First-principles data

Within HSE06, trigonal CuLi3Ni8 (#164) (remark: doubtful) is found to have a volume per atom of 11.5 Å³ per atom. tetragonal SbPO5 (#129) was studied in PBEsol, where its E_form equals -1.75 eV atom⁻¹. Within AM05, Ge3Si (P3m1) is found to have a volume per atom of 22.3 Å³ per atom. Within rev-vdW-DF2, tetragonal Li2PtCa (#123) (remark: doubtful) is found to have an avg. Fermi velocity vF of 4.981 10⁵ m/s. tetragonal NiLaGe2Si (#107) was studied in r²SCAN, where its average DOS within approximately ±0.2 eV of the Fermi level equals 0.231 states/eV per atom, its Drude ħω_p (rms average over x, y and z) equals 4.676 eV, its in-plane Drude plasma frequency equals 5.403 eV, its c-axis Drude plasma frequency equals 2.686 eV, its mean ρ0 × λ over crystal directions equals 19.75 10⁻¹⁶ Ω m² and its in-plane ρ0 × λ (⊥ c) equals 15.32 10⁻¹⁶ Ω m². triclinic Au2P2SeS3 (#1) was studied in r²SCAN+D3(BJ), where its average distance from Se to the nearest atom equals 2.094 Å. trigonal BiBaSbO6 (#149) was studied in MACE-MPA-0 (machine-learned potential), where its stiffness matrix element C44 equals 25.19 GPa, its Hill-averaged Poisson ratio equals 0.308, its polycrystalline P-wave velocity equals 4.337 km/s, its speed of sound (shear waves, polycrystal) equals 2.283 km/s and its θD from elastic constants equals 293.0 K. Within SCAN+rVV10, fluorite-type In2Pt (+2.25% uniaxial strain along [110], other dimensions held) is found to have an average DOS within approximately ±0.2 eV of the Fermi level of 0.364 states/eV per atom, an avg. Fermi velocity vF of 11.64 10⁵ m/s, a ΔE vs. the undeformed cell of 4.806 meV per atom and a uniaxial stress (+ tensile, − compressive) of 4.023 GPa.